Simulation summary

an isolated pair of neutral H and Ge atoms, lowest electronic state found, head-on collision, by centre-of-mass energy | scalar-relativistic r²SCAN (remark: not checked against measurements) | distance of closest approach at 1 eV 1.085 Å | distance of closest approach at 3 eV 1.013 Å | distance of closest approach at 10 eV 0.863 Å | distance of closest approach at 30 eV 0.670 Å | distance of closest approach at 100 eV 0.4436 Å | distance of closest approach at 300 eV 0.2885 Å
isolated neutral Fe–Bi diatomic system, lowest-lying state found, central collision (b = 0), energy in the centre-of-mass frame | scalar-relativistic ωB97M-V (remark: not checked against measurements) | distance of closest approach at 1000 eV 0.665 Å | distance of closest approach at 3000 eV 0.4845 Å
isolated neutral Ge–Bi diatomic system, lowest-lying state found, central collision (b = 0), energy in the centre-of-mass frame | scalar-relativistic CCSD(T) (remark: not checked against measurements) | distance of closest approach at 300 eV 0.941 Å
isolated neutral Sc–La diatomic system, lowest-lying state found, central collision (b = 0), energy in the centre-of-mass frame | scalar-relativistic PBE0 (remark: not checked against measurements) | distance of closest approach at 1 eV 1.980 Å | distance of closest approach at 3 eV 1.875 Å | distance of closest approach at 10 eV 1.674 Å | distance of closest approach at 30 eV 1.423 Å | distance of closest approach at 100 eV 1.125 Å | distance of closest approach at 300 eV 0.863 Å
an isolated pair of neutral F and Tc atoms, lowest electronic state found, head-on collision, by centre-of-mass energy | scalar-relativistic LDA (remark: not checked against measurements) | distance of closest approach at 1 eV 1.373 Å | distance of closest approach at 3 eV 1.329 Å | distance of closest approach at 10 eV 1.217 Å | distance of closest approach at 30 eV 1.056 Å | distance of closest approach at 100 eV 0.843 Å | distance of closest approach at 300 eV 0.655 Å
isolated neutral Sb–Pt diatomic system, lowest-lying state found, central collision (b = 0), energy in the centre-of-mass frame | scalar-relativistic r²SCAN (remark: not checked against measurements; lacks spin-orbit coupling, which matters here) | distance of closest approach at 1 eV 1.895 Å | distance of closest approach at 3 eV 1.836 Å | distance of closest approach at 10 eV 1.701 Å | distance of closest approach at 30 eV 1.516 Å | distance of closest approach at 100 eV 1.263 Å
an isolated pair of neutral Br and Cs atoms, lowest electronic state found, head-on collision, by centre-of-mass energy | scalar-relativistic PBE0 (remark: not checked against measurements) | distance of closest approach at 1 eV 2.164 Å | distance of closest approach at 3 eV 2.071 Å | distance of closest approach at 10 eV 1.864 Å | distance of closest approach at 30 eV 1.580 Å | distance of closest approach at 100 eV 1.244 Å | distance of closest approach at 300 eV 0.949 Å
isolated neutral C–Ca diatomic system, lowest-lying state found, central collision (b = 0), energy in the centre-of-mass frame | scalar-relativistic CCSD(T) (remark: not checked against measurements) | distance of closest approach at 1000 eV 0.3212 Å | distance of closest approach at 3000 eV 0.1923 Å